Relaxed structures from a DFT study of the reaction CBr4(g) → CBr3* + Br* (dissociative adsorption; CBr3 goes to the P atom and Br to the Ga atom) at the two atoms of one dimer (bare Ga and bare P) on clean GaP(001)-2×4 with mixed dimers

They can include metastable forms and reference structures, such as a clean host or a free molecule. Learned potentials proposed many of the starting structures, and made any amorphous part.

A slab (Br4CGa50H24P50), relaxed in r2SCAN+rVV10 with the first 56 atoms held:
129
Lattice="15.3776 0 0 0 15.3776 0 0 0 27.5" pbc="T T F"
H 0.835 0 6
H 3.01 0 6
H 6.854 0 6
H 8.524 0 6
H 10.698 0 6
H 14.543 0 6
H 3.01 3.844 6
H 4.679 3.844 6
H 6.854 3.844 6
H 10.698 3.844 6
H 12.368 3.844 6
H 14.543 3.844 6
H 0.835 7.689 6
H 3.01 7.689 6
H 6.854 7.689 6
H 8.524 7.689 6
H 10.698 7.689 6
H 14.543 7.689 6
H 3.01 11.533 6
H 4.679 11.533 6
H 6.854 11.533 6
H 10.698 11.533 6
H 12.368 11.533 6
H 14.543 11.533 6
P 1.922 0 6.929
P 5.767 0 6.929
P 9.611 0 6.929
P 13.455 0 6.929
P 1.922 3.844 6.929
P 5.767 3.844 6.929
P 9.611 3.844 6.929
P 13.455 3.844 6.929
P 1.922 7.689 6.929
P 5.767 7.689 6.929
P 9.611 7.689 6.929
P 13.455 7.689 6.929
P 1.922 11.533 6.929
P 5.767 11.533 6.929
P 9.611 11.533 6.929
P 13.455 11.533 6.929
Ga 1.922 1.922 8.288
Ga 5.767 1.922 8.288
Ga 9.611 1.922 8.288
Ga 13.455 1.922 8.288
Ga 1.922 5.767 8.288
Ga 5.767 5.767 8.288
Ga 9.611 5.767 8.288
Ga 13.455 5.767 8.288
Ga 1.922 9.611 8.288
Ga 5.767 9.611 8.288
Ga 9.611 9.611 8.288
Ga 13.455 9.611 8.288
Ga 1.922 13.455 8.288
Ga 5.767 13.455 8.288
Ga 9.611 13.455 8.288
Ga 13.455 13.455 8.288
P 3.85 1.909 9.618
P 11.562 1.907 9.615
P 7.704 1.971 9.622
P 7.704 5.723 9.599
P 3.851 5.771 9.627
P 11.562 5.777 9.628
P 3.849 9.596 9.617
P 11.564 9.605 9.612
P 7.703 9.672 9.621
P 7.705 13.412 9.604
P 3.851 13.454 9.628
P 11.56 13.466 9.631
P 0.02 1.958 9.731
P 0.021 5.737 9.741
P 0.021 9.644 9.731
P 0.02 13.426 9.742
Ga 7.729 7.687 10.875
Ga 11.669 7.704 10.946
Ga 3.903 15.376 10.947
Ga 7.734 15.37 10.889
Ga 11.655 0.009 10.959
Ga 3.911 3.831 10.99
Ga 11.536 3.829 10.981
Ga 7.761 3.863 11.016
Ga 3.903 7.691 10.954
Ga 3.913 11.512 10.995
Ga 11.527 11.522 10.99
Ga 7.765 11.558 11.031
Ga 0.037 0.011 11.123
Ga 0.047 7.698 11.126
Ga 0.081 3.841 11.198
Ga 0.08 11.528 11.197
P 9.682 7.677 12.148
P 5.835 7.642 12.224
P 5.832 15.326 12.224
P 9.678 15.337 12.194
P 5.857 3.865 12.365
P 9.629 3.861 12.386
P 5.857 11.55 12.376
P 9.629 11.561 12.412
P 2.056 0.034 12.506
P 13.395 3.827 12.529
P 2.063 7.72 12.513
P 13.394 11.504 12.528
P 13.448 0.043 12.562
P 2.088 3.819 12.577
P 13.46 7.728 12.554
P 2.086 11.497 12.578
Ga 3.13 5.796 13.413
Ga 12.362 5.801 13.396
Ga 3.107 13.481 13.397
Ga 12.383 13.476 13.404
Ga 3.246 1.894 13.53
Ga 3.265 9.577 13.549
Ga 12.239 9.589 13.54
Ga 5.915 1.844 13.615
Ga 9.527 1.838 13.612
Ga 12.25 1.924 13.555
Ga 5.961 9.525 13.625
Ga 9.547 9.515 13.614
Ga 9.844 5.854 13.704
Ga 5.652 5.812 13.78
Ga 5.612 13.494 13.796
Ga 9.872 13.524 13.798
Ga 7.733 14.463 14.719
Ga 7.771 6.733 14.793
P 7.725 1.43 15.116
P 7.759 9.106 15.139
Br 10.58 3.846 16.467
Br 7.857 5.46 17.155
Br 10.715 6.943 17.27
C 9.831 5.253 17.597
Br 9.958 4.756 19.456

A slab (Br4CGa50H24P50), relaxed in r2SCAN+rVV10 with the first 56 atoms held:
129
Lattice="15.3776 0 0 0 15.3776 0 0 0 27.5" pbc="T T F"
H 0.835 0 6
H 3.01 0 6
H 6.854 0 6
H 8.524 0 6
H 10.698 0 6
H 14.543 0 6
H 3.01 3.844 6
H 4.679 3.844 6
H 6.854 3.844 6
H 10.698 3.844 6
H 12.368 3.844 6
H 14.543 3.844 6
H 0.835 7.689 6
H 3.01 7.689 6
H 6.854 7.689 6
H 8.524 7.689 6
H 10.698 7.689 6
H 14.543 7.689 6
H 3.01 11.533 6
H 4.679 11.533 6
H 6.854 11.533 6
H 10.698 11.533 6
H 12.368 11.533 6
H 14.543 11.533 6
P 1.922 0 6.929
P 5.767 0 6.929
P 9.611 0 6.929
P 13.455 0 6.929
P 1.922 3.844 6.929
P 5.767 3.844 6.929
P 9.611 3.844 6.929
P 13.455 3.844 6.929
P 1.922 7.689 6.929
P 5.767 7.689 6.929
P 9.611 7.689 6.929
P 13.455 7.689 6.929
P 1.922 11.533 6.929
P 5.767 11.533 6.929
P 9.611 11.533 6.929
P 13.455 11.533 6.929
Ga 1.922 1.922 8.288
Ga 5.767 1.922 8.288
Ga 9.611 1.922 8.288
Ga 13.455 1.922 8.288
Ga 1.922 5.767 8.288
Ga 5.767 5.767 8.288
Ga 9.611 5.767 8.288
Ga 13.455 5.767 8.288
Ga 1.922 9.611 8.288
Ga 5.767 9.611 8.288
Ga 9.611 9.611 8.288
Ga 13.455 9.611 8.288
Ga 1.922 13.455 8.288
Ga 5.767 13.455 8.288
Ga 9.611 13.455 8.288
Ga 13.455 13.455 8.288
P 3.849 1.909 9.617
P 11.562 1.906 9.616
P 7.706 1.972 9.623
P 7.705 5.723 9.6
P 3.85 5.772 9.627
P 11.561 5.774 9.63
P 3.847 9.605 9.613
P 11.561 9.597 9.618
P 7.707 9.668 9.625
P 7.705 13.413 9.602
P 3.851 13.461 9.628
P 11.561 13.463 9.628
P 0.022 1.956 9.73
P 0.021 5.736 9.741
P 0.021 9.645 9.731
P 0.021 13.425 9.742
Ga 3.891 7.7 10.942
Ga 7.727 7.682 10.881
Ga 7.735 15.37 10.889
Ga 3.906 0.004 10.952
Ga 11.656 0.004 10.957
Ga 3.909 3.83 10.989
Ga 11.534 3.828 10.985
Ga 7.766 3.864 11.016
Ga 11.66 7.694 10.958
Ga 3.912 11.52 10.993
Ga 11.529 11.52 10.988
Ga 7.765 11.559 11.028
Ga 0.043 0.009 11.124
Ga 0.045 7.698 11.123
Ga 0.085 3.839 11.195
Ga 0.083 11.528 11.197
P 5.82 7.656 12.204
P 9.673 7.667 12.182
P 5.836 15.334 12.23
P 9.679 15.338 12.189
P 5.859 3.86 12.359
P 9.628 3.862 12.396
P 5.857 11.561 12.371
P 9.63 11.566 12.407
P 2.061 0.038 12.51
P 13.402 3.81 12.524
P 2.059 7.725 12.511
P 13.397 11.503 12.527
P 13.455 0.036 12.556
P 2.091 3.817 12.579
P 13.46 7.727 12.555
P 2.088 11.503 12.578
Ga 3.122 5.799 13.406
Ga 12.399 5.784 13.39
Ga 3.114 13.487 13.402
Ga 12.385 13.475 13.403
Ga 3.259 1.896 13.545
Ga 12.243 1.905 13.544
Ga 3.261 9.583 13.544
Ga 12.243 9.595 13.542
Ga 5.943 1.848 13.626
Ga 9.559 1.832 13.622
Ga 5.947 9.537 13.613
Ga 9.558 9.53 13.62
Ga 5.64 5.815 13.739
Ga 9.888 5.839 13.728
Ga 5.621 13.501 13.802
Ga 9.876 13.527 13.796
Ga 7.745 14.472 14.724
Ga 7.67 6.787 14.785
P 7.752 1.434 15.125
P 7.752 9.138 15.132
Br 8.823 5.285 16.491
Br 6.047 4.183 17.868
C 7.869 4.625 18.332
Br 8.831 3.082 18.967
Br 7.925 6.07 19.607

A slab (Br4CGa50H24P50), relaxed in r2SCAN+rVV10 with the first 56 atoms held:
129
Lattice="15.3776 0 0 0 15.3776 0 0 0 27.5" pbc="T T F"
H 0.835 0 6
H 3.01 0 6
H 6.854 0 6
H 8.524 0 6
H 10.698 0 6
H 14.543 0 6
H 3.01 3.844 6
H 4.679 3.844 6
H 6.854 3.844 6
H 10.698 3.844 6
H 12.368 3.844 6
H 14.543 3.844 6
H 0.835 7.689 6
H 3.01 7.689 6
H 6.854 7.689 6
H 8.524 7.689 6
H 10.698 7.689 6
H 14.543 7.689 6
H 3.01 11.533 6
H 4.679 11.533 6
H 6.854 11.533 6
H 10.698 11.533 6
H 12.368 11.533 6
H 14.543 11.533 6
P 1.922 0 6.929
P 5.767 0 6.929
P 9.611 0 6.929
P 13.455 0 6.929
P 1.922 3.844 6.929
P 5.767 3.844 6.929
P 9.611 3.844 6.929
P 13.455 3.844 6.929
P 1.922 7.689 6.929
P 5.767 7.689 6.929
P 9.611 7.689 6.929
P 13.455 7.689 6.929
P 1.922 11.533 6.929
P 5.767 11.533 6.929
P 9.611 11.533 6.929
P 13.455 11.533 6.929
Ga 1.922 1.922 8.288
Ga 5.767 1.922 8.288
Ga 9.611 1.922 8.288
Ga 13.455 1.922 8.288
Ga 1.922 5.767 8.288
Ga 5.767 5.767 8.288
Ga 9.611 5.767 8.288
Ga 13.455 5.767 8.288
Ga 1.922 9.611 8.288
Ga 5.767 9.611 8.288
Ga 9.611 9.611 8.288
Ga 13.455 9.611 8.288
Ga 1.922 13.455 8.288
Ga 5.767 13.455 8.288
Ga 9.611 13.455 8.288
Ga 13.455 13.455 8.288
P 3.848 1.909 9.615
P 11.564 1.913 9.61
P 7.705 1.975 9.618
P 7.705 5.724 9.597
P 3.849 5.768 9.623
P 11.559 5.782 9.628
P 3.851 9.594 9.625
P 11.56 9.599 9.623
P 7.705 9.663 9.626
P 7.705 13.407 9.603
P 3.85 13.461 9.626
P 11.562 13.468 9.628
P 0.021 1.957 9.73
P 0.021 5.734 9.742
P 0.02 9.642 9.732
P 0.021 13.425 9.741
Ga 3.903 0.004 10.95
Ga 11.667 0.015 10.948
Ga 7.732 7.679 10.885
Ga 7.741 15.372 10.876
Ga 3.905 3.83 10.989
Ga 11.538 3.835 10.978
Ga 7.763 3.866 11.016
Ga 3.913 7.679 10.954
Ga 11.636 7.696 10.967
Ga 3.918 11.525 10.989
Ga 11.517 11.528 10.987
Ga 7.764 11.551 11.029
Ga 0.045 0.01 11.123
Ga 0.039 7.694 11.122
Ga 0.082 3.837 11.203
Ga 0.079 11.526 11.19
P 5.843 7.611 12.228
P 9.657 7.649 12.203
P 5.841 15.35 12.215
P 9.687 15.356 12.167
P 5.852 3.875 12.351
P 9.636 3.88 12.377
P 5.858 11.571 12.372
P 9.622 11.583 12.417
P 2.061 0.035 12.509
P 13.395 3.822 12.524
P 2.057 7.681 12.508
P 13.396 11.518 12.526
P 13.46 0.042 12.553
P 2.09 3.82 12.577
P 13.45 7.69 12.558
P 2.082 11.517 12.575
Ga 12.332 5.764 13.445
Ga 3.123 13.497 13.415
Ga 12.378 13.495 13.406
Ga 3.256 1.903 13.536
Ga 12.244 1.917 13.534
Ga 3.17 5.772 13.455
Ga 3.175 9.564 13.473
Ga 12.314 9.582 13.488
Ga 5.935 1.868 13.609
Ga 9.562 1.855 13.597
Ga 5.763 9.525 13.573
Ga 9.71 9.539 13.607
Ga 5.715 5.8 13.818
Ga 9.792 5.83 13.787
Ga 5.636 13.528 13.785
Ga 9.873 13.563 13.781
Ga 7.777 14.543 14.721
P 7.72 8.891 14.889
P 7.753 1.495 15.111
Ga 7.77 6.348 15.155
Br 7.093 11.725 16.044
C 7.548 9.809 16.489
Br 7.917 5.822 17.423
Br 6.054 9.087 17.512
Br 9.19 9.748 17.525

A slab (Br4CGa50H24P50), relaxed in r2SCAN+rVV10 with the first 56 atoms held:
129
Lattice="15.3776 0 0 0 15.3776 0 0 0 27.5" pbc="T T F"
H 0.835 0 6
H 3.01 0 6
H 6.854 0 6
H 8.524 0 6
H 10.698 0 6
H 14.543 0 6
H 3.01 3.844 6
H 4.679 3.844 6
H 6.854 3.844 6
H 10.698 3.844 6
H 12.368 3.844 6
H 14.543 3.844 6
H 0.835 7.689 6
H 3.01 7.689 6
H 6.854 7.689 6
H 8.524 7.689 6
H 10.698 7.689 6
H 14.543 7.689 6
H 3.01 11.533 6
H 4.679 11.533 6
H 6.854 11.533 6
H 10.698 11.533 6
H 12.368 11.533 6
H 14.543 11.533 6
P 1.922 0 6.929
P 5.767 0 6.929
P 9.611 0 6.929
P 13.455 0 6.929
P 1.922 3.844 6.929
P 5.767 3.844 6.929
P 9.611 3.844 6.929
P 13.455 3.844 6.929
P 1.922 7.689 6.929
P 5.767 7.689 6.929
P 9.611 7.689 6.929
P 13.455 7.689 6.929
P 1.922 11.533 6.929
P 5.767 11.533 6.929
P 9.611 11.533 6.929
P 13.455 11.533 6.929
Ga 1.922 1.922 8.288
Ga 5.767 1.922 8.288
Ga 9.611 1.922 8.288
Ga 13.455 1.922 8.288
Ga 1.922 5.767 8.288
Ga 5.767 5.767 8.288
Ga 9.611 5.767 8.288
Ga 13.455 5.767 8.288
Ga 1.922 9.611 8.288
Ga 5.767 9.611 8.288
Ga 9.611 9.611 8.288
Ga 13.455 9.611 8.288
Ga 1.922 13.455 8.288
Ga 5.767 13.455 8.288
Ga 9.611 13.455 8.288
Ga 13.455 13.455 8.288
P 3.85 1.913 9.621
P 11.561 1.912 9.62
P 7.705 1.979 9.626
P 7.704 5.725 9.6
P 3.849 5.775 9.624
P 11.562 5.779 9.626
P 3.849 9.595 9.617
P 11.563 9.596 9.615
P 7.705 9.663 9.625
P 7.704 13.41 9.598
P 3.85 13.458 9.626
P 11.562 13.461 9.625
P 0.021 1.958 9.731
P 0.021 5.737 9.741
P 0.021 9.643 9.73
P 0.021 13.424 9.739
Ga 3.907 0.001 10.947
Ga 11.657 0.003 10.95
Ga 7.734 7.68 10.891
Ga 7.733 15.369 10.876
Ga 3.912 3.841 10.991
Ga 11.528 3.841 10.986
Ga 7.763 3.873 11.026
Ga 3.904 7.691 10.955
Ga 11.659 7.697 10.959
Ga 3.908 11.515 10.988
Ga 11.531 11.517 10.982
Ga 7.764 11.556 11.023
Ga 0.04 0.008 11.116
Ga 0.044 7.696 11.128
Ga 0.08 3.841 11.198
Ga 0.08 11.527 11.193
P 5.833 7.636 12.228
P 9.681 7.646 12.181
P 5.84 15.329 12.224
P 9.675 15.328 12.173
P 5.855 3.894 12.368
P 9.628 3.892 12.403
P 5.852 11.556 12.361
P 9.632 11.559 12.398
P 2.056 0.033 12.505
P 13.395 3.824 12.527
P 2.061 7.718 12.511
P 13.397 11.497 12.523
P 13.457 0.035 12.553
P 2.088 3.83 12.577
P 13.458 7.721 12.557
P 2.084 11.497 12.573
Ga 3.142 5.804 13.428
Ga 12.369 5.792 13.417
Ga 3.101 13.478 13.396
Ga 12.398 13.469 13.393
Ga 3.228 1.903 13.515
Ga 12.256 1.912 13.523
Ga 3.257 9.575 13.543
Ga 12.238 9.586 13.545
Ga 9.597 1.84 13.572
Ga 5.877 1.866 13.589
Ga 5.942 9.533 13.605
Ga 9.549 9.518 13.603
Ga 5.668 5.83 13.825
Ga 9.854 5.855 13.8
Ga 5.605 13.492 13.786
Ga 9.893 13.519 13.775
Ga 7.746 14.395 14.718
Ga 7.771 6.754 14.865
P 7.743 1.397 15.009
P 7.742 9.147 15.109
Br 8.407 3.42 16.855
Br 7.989 6.605 17.57
Br 10.908 5.317 17.695
C 9.026 4.951 18.019
Br 8.731 4.573 19.892

A slab (Br4CGa50H24P50), relaxed in r2SCAN+rVV10 with the first 56 atoms held:
129
Lattice="15.3776 0 0 0 15.3776 0 0 0 27.5" pbc="T T F"
H 0.835 0 6
H 3.01 0 6
H 6.854 0 6
H 8.524 0 6
H 10.698 0 6
H 14.543 0 6
H 3.01 3.844 6
H 4.679 3.844 6
H 6.854 3.844 6
H 10.698 3.844 6
H 12.368 3.844 6
H 14.543 3.844 6
H 0.835 7.689 6
H 3.01 7.689 6
H 6.854 7.689 6
H 8.524 7.689 6
H 10.698 7.689 6
H 14.543 7.689 6
H 3.01 11.533 6
H 4.679 11.533 6
H 6.854 11.533 6
H 10.698 11.533 6
H 12.368 11.533 6
H 14.543 11.533 6
P 1.922 0 6.929
P 5.767 0 6.929
P 9.611 0 6.929
P 13.455 0 6.929
P 1.922 3.844 6.929
P 5.767 3.844 6.929
P 9.611 3.844 6.929
P 13.455 3.844 6.929
P 1.922 7.689 6.929
P 5.767 7.689 6.929
P 9.611 7.689 6.929
P 13.455 7.689 6.929
P 1.922 11.533 6.929
P 5.767 11.533 6.929
P 9.611 11.533 6.929
P 13.455 11.533 6.929
Ga 1.922 1.922 8.288
Ga 5.767 1.922 8.288
Ga 9.611 1.922 8.288
Ga 13.455 1.922 8.288
Ga 1.922 5.767 8.288
Ga 5.767 5.767 8.288
Ga 9.611 5.767 8.288
Ga 13.455 5.767 8.288
Ga 1.922 9.611 8.288
Ga 5.767 9.611 8.288
Ga 9.611 9.611 8.288
Ga 13.455 9.611 8.288
Ga 1.922 13.455 8.288
Ga 5.767 13.455 8.288
Ga 9.611 13.455 8.288
Ga 13.455 13.455 8.288
P 3.85 1.909 9.618
P 11.562 1.907 9.615
P 7.704 1.971 9.622
P 7.704 5.723 9.599
P 3.851 5.771 9.627
P 11.562 5.777 9.628
P 3.85 9.595 9.618
P 11.564 9.605 9.612
P 7.702 9.672 9.621
P 7.705 13.412 9.604
P 3.851 13.453 9.628
P 11.56 13.466 9.631
P 0.02 1.957 9.731
P 0.021 5.737 9.741
P 0.021 9.645 9.731
P 0.02 13.426 9.742
Ga 7.729 7.688 10.875
Ga 11.67 7.705 10.946
Ga 3.903 15.376 10.947
Ga 7.734 15.37 10.889
Ga 11.655 0.009 10.96
Ga 3.91 3.832 10.991
Ga 11.537 3.828 10.981
Ga 7.761 3.863 11.015
Ga 3.903 7.691 10.954
Ga 3.913 11.512 10.995
Ga 11.527 11.522 10.989
Ga 7.765 11.558 11.031
Ga 0.036 0.011 11.124
Ga 0.047 7.698 11.126
Ga 0.08 3.841 11.198
Ga 0.08 11.528 11.197
P 9.682 7.679 12.146
P 5.836 7.642 12.225
P 5.832 15.327 12.225
P 9.678 15.338 12.194
P 5.858 3.865 12.365
P 9.629 3.861 12.384
P 5.857 11.549 12.376
P 9.63 11.562 12.412
P 2.056 0.033 12.506
P 13.395 3.827 12.528
P 2.063 7.72 12.514
P 13.394 11.505 12.528
P 13.448 0.044 12.562
P 2.088 3.819 12.577
P 13.461 7.728 12.555
P 2.086 11.496 12.578
Ga 3.129 5.796 13.414
Ga 12.361 5.801 13.395
Ga 3.107 13.48 13.397
Ga 12.382 13.476 13.405
Ga 3.246 1.894 13.53
Ga 12.239 9.59 13.539
Ga 5.914 1.844 13.616
Ga 9.525 1.839 13.612
Ga 12.25 1.926 13.555
Ga 5.962 9.525 13.625
Ga 9.547 9.516 13.613
Ga 3.266 9.576 13.55
Ga 9.844 5.854 13.699
Ga 5.653 5.811 13.782
Ga 5.612 13.494 13.796
Ga 9.872 13.524 13.798
Ga 7.732 14.463 14.719
Ga 7.773 6.733 14.793
P 7.725 1.43 15.116
P 7.761 9.106 15.14
Br 10.607 3.842 16.42
Br 7.899 5.459 17.163
Br 10.76 6.94 17.222
C 9.879 5.251 17.564
Br 10.041 4.753 19.42

A slab (Br4CGa50H24P50), relaxed in r2SCAN+rVV10 with the first 56 atoms held:
129
Lattice="15.3776 0 0 0 15.3776 0 0 0 27.5" pbc="T T F"
H 0.835 0 6
H 3.01 0 6
H 6.854 0 6
H 8.524 0 6
H 10.698 0 6
H 14.543 0 6
H 3.01 3.844 6
H 4.679 3.844 6
H 6.854 3.844 6
H 10.698 3.844 6
H 12.368 3.844 6
H 14.543 3.844 6
H 0.835 7.689 6
H 3.01 7.689 6
H 6.854 7.689 6
H 8.524 7.689 6
H 10.698 7.689 6
H 14.543 7.689 6
H 3.01 11.533 6
H 4.679 11.533 6
H 6.854 11.533 6
H 10.698 11.533 6
H 12.368 11.533 6
H 14.543 11.533 6
P 1.922 0 6.929
P 5.767 0 6.929
P 9.611 0 6.929
P 13.455 0 6.929
P 1.922 3.844 6.929
P 5.767 3.844 6.929
P 9.611 3.844 6.929
P 13.455 3.844 6.929
P 1.922 7.689 6.929
P 5.767 7.689 6.929
P 9.611 7.689 6.929
P 13.455 7.689 6.929
P 1.922 11.533 6.929
P 5.767 11.533 6.929
P 9.611 11.533 6.929
P 13.455 11.533 6.929
Ga 1.922 1.922 8.288
Ga 5.767 1.922 8.288
Ga 9.611 1.922 8.288
Ga 13.455 1.922 8.288
Ga 1.922 5.767 8.288
Ga 5.767 5.767 8.288
Ga 9.611 5.767 8.288
Ga 13.455 5.767 8.288
Ga 1.922 9.611 8.288
Ga 5.767 9.611 8.288
Ga 9.611 9.611 8.288
Ga 13.455 9.611 8.288
Ga 1.922 13.455 8.288
Ga 5.767 13.455 8.288
Ga 9.611 13.455 8.288
Ga 13.455 13.455 8.288
P 3.849 1.909 9.617
P 11.562 1.906 9.616
P 7.706 1.972 9.623
P 7.705 5.723 9.6
P 3.85 5.772 9.626
P 11.56 5.775 9.63
P 3.847 9.603 9.614
P 11.561 9.598 9.618
P 7.706 9.668 9.625
P 7.705 13.413 9.602
P 3.851 13.459 9.628
P 11.561 13.463 9.628
P 0.022 1.955 9.73
P 0.021 5.736 9.741
P 0.022 9.645 9.73
P 0.021 13.425 9.741
Ga 3.892 7.698 10.943
Ga 7.727 7.682 10.882
Ga 7.735 15.37 10.889
Ga 3.905 0.003 10.951
Ga 11.655 0.005 10.958
Ga 3.909 3.83 10.989
Ga 11.534 3.828 10.984
Ga 7.765 3.864 11.016
Ga 11.66 7.696 10.957
Ga 3.912 11.519 10.993
Ga 11.528 11.521 10.988
Ga 7.765 11.559 11.029
Ga 0.041 0.008 11.124
Ga 0.046 7.698 11.123
Ga 0.085 3.839 11.194
Ga 0.082 11.528 11.197
P 5.822 7.654 12.207
P 9.673 7.669 12.182
P 5.835 15.333 12.228
P 9.678 15.34 12.19
P 5.859 3.86 12.358
P 9.628 3.863 12.395
P 5.857 11.56 12.372
P 9.63 11.567 12.408
P 2.059 0.036 12.508
P 13.403 3.809 12.523
P 2.06 7.723 12.511
P 13.396 11.504 12.527
P 13.454 0.037 12.556
P 2.09 3.816 12.577
P 13.461 7.729 12.554
P 2.088 11.503 12.578
Ga 3.122 5.797 13.408
Ga 12.401 5.785 13.386
Ga 3.113 13.486 13.402
Ga 12.384 13.476 13.403
Ga 3.257 1.894 13.54
Ga 12.241 1.906 13.546
Ga 3.26 9.582 13.544
Ga 12.242 9.595 13.542
Ga 5.939 1.848 13.624
Ga 9.556 1.834 13.624
Ga 5.946 9.537 13.614
Ga 9.556 9.531 13.621
Ga 5.639 5.812 13.743
Ga 9.891 5.841 13.724
Ga 5.621 13.502 13.803
Ga 9.875 13.529 13.797
Ga 7.743 14.475 14.726
Ga 7.668 6.786 14.789
P 7.747 1.439 15.126
P 7.75 9.138 15.133
Br 8.891 5.329 16.476
Br 6.156 4.386 18.047
C 8.031 4.697 18.388
Br 8.93 3.08 18.925
Br 8.276 6.107 19.679
